Calculated properties

At the rev-vdW-DF2 level, an ordered monolayer of the carboxylic acid C7HF5O2 (R-COOH → RCOO* + ½ H2, R = pentafluorophenyl) on (110) face of bare tungsten (coverage 4.04 molecules nm⁻², 2 per surface cell) shows a mean molecule–substrate bond count of 2 per molecule and an average O(molecule)–W(surface) bond distance of 2.07 Å. At the r²SCAN+rVV10 level, a gain peak (mostly the rock of CH3 bonded to N; the higher in wavenumber of 2 such) in the infrared difference spectrum (after less before, reacting groups only, field normal to the surface, 20 cm-1 line width) of the step Ti(NMe2)4 → Ti(NMe2)3* + NMe2* on clean (0001) surface of ruthenium (cell area 1.0 nm²) (remark: not checked against measurements; the product may have lower forms) shows an IR band strength gained per cell, quoted for a single line with the same peak height of 7.9 km/mol. At the r2SCAN level, an O atom (of a hydroxyl; neighbours Ga at 1.89 Å (which has 4 O), Ga at 1.89 Å (3 O); H at 0.973 Å; 0.97 Å from the defect) at an O vacancy holding two H (charge +2; as one H on metal and a hydroxyl; the missing O was bonded to 3 Ga; nearest metals Ga at 1.8 Å, Ga at 2.0 Å, Ga at 2.2 Å, Ga at 3.1 Å and Zn at 3.6 Å) in amorphous Ga-Zn oxide (Ga:Zn = 5:1) (remark: not checked against measurements; a learned potential made the glass; without the cell's charged background, about 0.2 eV higher per unit of positive charge; with the core hole its sign may differ) shows an initial-state O 1s core-level shift (CLS) from the mean O binding energy in the defect-free film of 1.32 eV and an initial-state contribution to the O 1s binding energy shift, referenced to the same atom with no defect present of 1.83 eV. According to B3LYP-D4/C-PCM, the fourth transition state in the aqueous cleavage of the Si-N bond of SiF2-NH in the ring SiF2NH(SiH2NH)2 (a cluster model of silicon nitride) by water (helped by H3PO4) (3 further explicit waters, etchant at 1 mol/L, associative path; at this point: 2 H transfers) has a silicon–nitrogen separation along the bond to the leaving group of 1.806 Å and an imaginary frequency magnitude of 593 cm^-1. At the r²SCAN+rVV10//rev-vdW-DF2 level, OCFO* → CO2* + F* on Cu(111) (remark: the same calculation in rev-vdW-DF2 missed its lab check) shows a forward barrier Ea,fwd, referenced to the adsorbed reactant of 0.59 eV. At the r2SCAN level, an In atom (bonded to 6 O; 3.54 Å from the defect) at an O vacancy holding one H (charge +1; as H on metal; the missing O was bonded to 2 In and 1 Ga; nearest metals Ga at 1.7 Å, In at 2.4 Å, In at 2.6 Å, In at 3.3 Å and In at 3.6 Å) in amorphous In-Ga-Zn oxide (In:Ga:Zn = 4:1:1) (remark: not checked against measurements; a learned potential made the glass; without the cell's charged background, about 0.2 eV higher per unit of positive charge; with the core hole its sign may differ) shows an initial-state In 1s core-level shift (CLS) from the mean In binding energy in the defect-free film of -0.13 eV and an initial-state contribution to the In 1s binding energy shift, referenced to the same atom with no defect present of -0.10 eV. At the LAK ΔSCF on r²SCAN geometries level, the metal atom (of those within 4 Å) whose 1s level changes most at interstitial H (charge +1) in low-density amorphous InGaZnO4 (5.24 g/cm³) (remark: not checked against measurements; a learned potential made the glass; most sites include a lasting rearrangement of the glass) shows a 1σ scatter in ΔEB(In 3d) over 7 sites where the atom is In of 0.25 eV. According to r2SCAN, a Sn atom occupying an Ir lattice site (SnIr) in iridium monosilicide (#62) (remark: not checked against measurements) has a dissolution energy of Sn with elemental bulk Sn and Ir as reference states of 2.21 eV. According to PBEsol on HSE06 geometries, an O vacancy (charge 0; 5.7 Å into the amorphous SiO2 from the interface; nearest its centre are Si at 1.2 Å, Si at 1.4 Å and O at 2.2 Å) in a stack of a-SiO2 on a-InGaZnO4 (model 2) (remark: atoms' shifts narrowly missed their lab check; one small model of the interface) has an initial-state O 1s BE shift due to the defect for the atom with the higher of 2 distinct values 2.5 Å from its center of 0.04 eV, a defect-induced initial-state O 1s CLS of a single atom at 2.6 Å from the centre of the defect of 0.00 eV, a defect-induced initial-state O 1s CLS of a single atom at 3.1 Å from the centre of the defect of 0.04 eV, a defect-induced initial-state Si 2p CLS of a single atom at 3.2 Å from the centre of the defect of 0.06 eV, a defect-induced initial-state Si 2p binding-energy shift averaged over 2 atoms 3.4 Å from the defect center of 0.01 eV and a defect-induced initial-state O 1s CLS of a single atom at 3.5 Å from the centre of the defect of 0.00 eV. According to r²SCAN-D4//ωB97X-D3(BJ), the ligand-exchange pathway from ReF6 + BH3 to ReHF5 + BH2F in the gas phase (remark: not checked against measurements; strong spin-orbit coupling is left out) has a 298 K reaction enthalpy of -46.9 kJ mol⁻¹. At the r²SCAN on HSE06 geometries level, a complex of a Be atom occupying a B lattice site and a Si atom occupying a B lattice site (BeB–SiB) in h-boron nitride (at the measured lattice, charge -1, spin 1/2, about C1 symmetry, nucleus: N with 2 B at 1.42 to 1.43 Å and 1 Si at 1.70 Å, 1.7 Å from the atom with the most spin) (remark: this charge is never the stable one; in a test radical the isotropic part was over 25% off the all-electron value) shows a ¹⁴N Fermi contact hyperfine constant of 22.4 MHz and a ¹⁴N anisotropic hyperfine constant b (A∥ = a + 2b) of 2.72 MHz. According to r2SCAN, fluorine atom occupying an interstitial hole at the (111) twin grain boundary in MnP-type NiSi (ground-state solute position, one solute per 1.14 nm² of boundary) has a d_min(F-Ni) at the F solute of 2.49 Å. According to PBEsol, Hf0.5Zr0.5O2:Ce (Pca2₁, Ce on 6.25% of cation sites) ((001) film, +3% biaxial strain, one Hf15Zr15Ce2O64 SQS, lowest-barrier unconstrained switching path found, 32 f.u.) (remark: not checked against measurements; the path passes a structure below both polar states; its saddle is one of uniform reversal) has a polarization reversal barrier of 4.8 meV per formula unit. According to r²SCAN ΔSCF on r²SCAN+rVV10 geometries, a C atom (in C6H18N3Zr; bonded to 2 H, N and C; one of 2 alike) of the adsorbed product of the step O-Zr(NEtMe)3* + NH3 → O-Zr(NH2)(NEtMe)2* + HNEtMe (earlier: Zr(NEtMe)4 binds at O-H and loses NEtMe as HNEtMe) on α-cristobalite SiO2(101) with 4.9 single silanols per nm² (coverage 0.61 per nm²) (remark: not checked against measurements; the product may have lower forms) has a core-level C 1s binding-energy shift relative to C bonded to 2 H, N and C in gaseous Zr(NEtMe)4 of -0.09 eV, an initial-state part of the C 1s shift (relative to C bonded to 2 H, N and C in gaseous Zr(NEtMe)4) of 0.49 eV and a final-state (screening) part of the C 1s shift (relative to C bonded to 2 H, N and C in gaseous Zr(NEtMe)4) of -0.58 eV. At the RPBE//rev-vdW-DF2 level, the reaction RhCl(PF3)2* → RhCl(PF3)* + PF3* on Rh(111) precovered with 11.4 Al per nm² (1.57 nm² cell) (remark: the surface itself rearranges; counts from the reactant's rearranged layer; the top may be too high, as its layer is in a higher form than the reactant's; the search may have missed a lower arrangement of the layer; the clean surface's value is doubtful) shows an ETS(covered) − ETS(clean), both relative to the gas phase of -0.77 eV. According to r2SCAN, Mn substituting for Sc at the coincidence interface of Al3Sc(111) with N-terminated TiN(111) (substituting on the most open Sc site, one solute atom per 0.87 nm², matched at 1:4 surface cells, rotated by 0°, TiN strained by -3.4% and -3.4%) (remark: not checked against measurements; an idealized interface, with no sites tried inside the TiN) has a segregation energy relative to a substitutional site in bulk Al3Sc (negative = favorable segregation) of -0.28 eV. According to PBEsol on r²SCAN geometries, Au on N's site in MoN (Pnma) (remark: not checked against measurements; the perfect host can distort, which makes this less sure) has an E_sol(Au) vs. bulk Au and N2 of 7.17 eV. According to r2SCAN, an In atom (bonded to 6 O; 3.23 Å from the defect) at an O vacancy holding two H (charge +2; as one H on metal and a hydroxyl; the missing O was bonded to 3 In; nearest metals In at 2.0 Å, In at 2.1 Å, In at 2.3 Å, Zn at 3.4 Å and In at 3.6 Å) in amorphous In-Zn-O with In:Zn = 5:1 (remark: not checked against measurements; a learned potential made the glass; without the cell's charged background, about 0.2 eV higher per unit of positive charge; with the core hole its sign may differ) has an initial-state In 1s core-level shift (CLS) from the mean In binding energy in the defect-free film of 0.25 eV and an initial-state contribution to the In 1s binding energy shift, referenced to the same atom with no defect present of 0.28 eV. According to ωB97M-V/C-PCM//B3LYP-D4, the wet-etch step in which HF and H3O⁺ in water jointly break the W-O bond of the WO3 cluster model WO2(OH)-OWO2OH (3 extra explicit H2O, [preassociated etchant] = 1 M, via initial coordination of the entering group to the metal) (remark: this method missed its lab check; includes the metal's uptake of water; the metal may hold too few waters; forms with a further bridge, which can be much lower, were left out) has a G(reactant complex) − G(separated reactants) at 25 °C of -64.7 kJ mol⁻¹, a ΔG at 25 °C from the separated reactants to the first transition state (W–F bond formation with hydrogen transfer) of -40.5 kJ mol⁻¹, a G_rel of the intermediate after coordination of a new non-water ligand to the metal and before bond cleavage (25 °C, reference: separated reactants) of -100.2 kJ mol⁻¹ and a G_rel of the product complex (25 °C, reference: infinitely separated reactants) of -76.4 kJ mol⁻¹. According to DD-PBE0 on HSE06 geometries, a complex of a Be atom occupying a Si lattice site and a Ge atom occupying a Si lattice site (BeSi–GeSi) in 4H-carborundum (S = 1/2 defect in 4H, Q = -1, occupying two Si_h sites, ~C1 symmetry) has a summed spin population Σρ(Be) of 0.05 electrons, a summed spin population Σρ(C) of 0.90 electrons, a summed spin population Σρ(Ge) of 0.01 electrons and a summed spin population Σρ(Si) of 0.04 electrons. At the r²SCAN on r²SCAN+rVV10 geometries level, a surface Al atom (bonded to 7 Al, and to F of the adsorbate; 0.3 Å above the adsorbate-free surface's top heavy atom) beside intact adsorbed WF6 on clean (111) surface of aluminum (surface concentration Γ = 0.91 nm⁻²) (remark: partly dissociated, with a bond stretched by over 18%; at best metastable, as a reacted form is lower) shows a ground-state QTAIM charge of Al of 0.68 e and a q_Bader(Al) with the core hole (hole charge included) of -0.48 e. At the ωB97M-V/C-PCM//B3LYP-D4 level, H2SO4-mediated Ga–O bond scission in the Ga2O3 model cluster Ga(OH)2(H2O)-OGa(OH)2(H2O) in water (3 extra explicit H2O, [preassociated etchant] = 1 M, via initial coordination of the entering group to the metal) (remark: this method missed its lab check; the change with temperature is unreliable; the metal has fewer neighbors than in many solids, so may react far more easily than its film; the metal may hold too few waters; ωB97M-V's barriers on metals are below measured ones; forms with a further bridge, which can be much lower, were left out) shows a per-bond log10 TST rate (rate in s⁻¹) for 1 M preassociated etchant at T = 80 °C of 3.5 and a per-bond log10 TST rate (rate in s⁻¹) for 1 M preassociated etchant at T = 160 °C of 5.2. At the r²SCAN ΔSCF level, a complex of a Ta atom occupying a W lattice site and the W vacancy (TaW–VW) in tungstenite (tungsten(IV) sulfide) (#194) (2H polytype, at the measured lattice, charge -1, atom: Ta with 6 S at 2.40 to 2.46 Å and 1 W at 3.05 Å, part of the defect) (remark: such values missed their lab check, which had only other elements; the frozen core may make Ta's shifts 10 to 20% too large) shows a Ta 4f BE shift referenced to the tantalum-on-tungsten defect with charge -1 of 0.35 eV, an initial-state contribution to the Ta 4f core-level shift relative to substitutional Ta on the W site in charge state -1 of 0.34 eV and a final-state component of the Ta 4f CLS (vs. Ta_W with q = -1) of 0.01 eV. According to ωB97M-V/SMD//B3LYP-D4 with 12 explicit outer waters and a learned potential's vibrations, the aqueous conversion of [Fe(NH3)3(OH)(H2O)2]²⁺ (octahedral, sextet) to [Fe(NH3)3(OH)(H2O)2]²⁺ (octahedral, doublet) (remark: not checked against measurements; unsure by about 10 kJ/mol) has a standard Gibbs free energy change at 25 °C of 29.0 kJ mol⁻¹. At the r²SCAN+rVV10 level, wurtzite-structure Zn0.67Mg0.33O with 4.17% cation-site occupancy by aluminum and 2.08% charge-compensating metal-site vacancies (zero stress, one Zn29Mg16Al2O48 SQS supercell, coherent switching path through the planar layered-hexagonal structure) (remark: not checked against measurements) shows a polarization reversal barrier of 39.3 meV per formula unit and an energy of the switched state referenced to the as-built state, dopants staying on the same sites of -2.0 meV per formula unit. At the HSE06 ΔSCF on r²SCAN geometries level, S on C's site next to interstitial C in C (Fd-3m) (charge +2, atom: C with 3 C at 1.31 to 1.50 Å and 1 S at 1.73 Å, part of the defect) (remark: such values missed their lab check; one k-point can split like atoms by about 0.3 eV) shows a change in carbon 1s binding energy from its perfect-crystal value of 0.29 eV. At the ωB97M-V/C-PCM//B3LYP-D4 level, the aqueous oxidation of the Si-Si bond of Si(OH)3-SiH(SiH3)2 (a cluster model of silicon) by HO2⁻ (3 further explicit waters, etchant at 1 mol/L, multistep oxidation) (remark: this method missed its lab check) shows a ΔG‡ at 25 °C (maximum rise in G from the reactants or any prior minimum) of 34.3 kJ mol⁻¹ and a per-bond log10 TST rate (rate in s⁻¹) for 1 M etchant at T = 25 °C of 6.8. According to DD-PBE0 on HSE06 geometries, a complex of a F atom occupying an O lattice site and a F atom occupying an O lattice site (FO–FO) in cubic yttrium(III) oxide (#206) (charge +1, spin 1/2, about C1 symmetry, nucleus: Y with 5 O at 2.21 to 2.35 Å and 1 F at 2.49 Å, 4.07 Å from the atom with the most spin, mean of 2 alike) (remark: hardly checked against measurements for such a metal; this charge is never the stable one; the orbital term is left out, and may be large; the isotropic part lacks core polarization) has an isotropic part of the ⁸⁹Y hyperfine tensor of -30.7 MHz and an axial component b of the ⁸⁹Y hyperfine tensor (where A∥ = a + 2b) of -3.28 MHz. At the LDA level, the polar Pca2₁ phase of ZrO2 with 6.25 cat.% Eu and compensating vacancies on 1.56% of O sites (stress-free, one Zr30Eu2O63 SQS, homogeneous ferroelectric reversal along the tetragonal-mediated path) (remark: the same calculation in r2SCAN+rVV10 missed its lab check; real films switch at far lower fields) shows an intrinsic Ec from the steepest slope of the path (forward) of 10.2 MV/cm and an intrinsic coercive field from the maximum slope of the switching path, backward of 8.6 MV/cm. At the harmonic transition-state theory on RPBE//rev-vdW-DF2 level, the loss of one H atom from adsorbed CH3CH(CH3)OH to the Mo(110) surface, leaving CH3C(CH3)OH* and H*, at an iodine precoverage of 5.3 atoms per nm² (surface cell area 1.12 nm²) (remark: the layer rearranges into a higher form than its reference, and a lower one may exist; may be too fast, as any rise to the separated fragments isn't counted; the reactant is unbound in this method, so this means little) shows a decadic logarithm of the forward rate coefficient in s⁻¹ at 200 °C of -8.4, a decadic logarithm of the forward rate coefficient in s⁻¹ at 300 °C of -4.8 and a decadic logarithm of the forward rate coefficient in s⁻¹ at 400 °C of -2.2. At the r²SCAN with HSE06 band edges level, a Ta atom occupying a Mg lattice site (TaMg) in ordered Mg0.25Zn0.75Se (#215) (ordered alloy) (remark: spin-orbit coupling matters here, and is left out; less sure for a partly filled d or f shell; the host's gap may be too narrow) shows a (2+/+) CTL above the VBM of 1.10 eV and a (2+/+) CTL below the CBM of 1.54 eV. At the PBE0-D3(BJ) on r²SCAN+rVV10 geometries level, the reaction Si-O + HBr → Si-Br + H-O of one molecule with one Si-O bond in amorphous SiO2 (OH/Si = 1/6, modeled as Si36O75H6) (attack at the Si of one SiO4 unit, 1.61 Å bond taken as typical, leaving O shared by 2 Si with a bridging angle of 156°) (remark: barely checked against measurements; the glass is a bond-switching model; probably about 0.2 eV too low, to judge by coupled cluster on molecules) shows a transition-state energy relative to the gas-phase molecule and pristine glass of 2.00 eV and a barrier height from the molecule's lowest-energy configuration adjacent to the bond of 2.07 eV.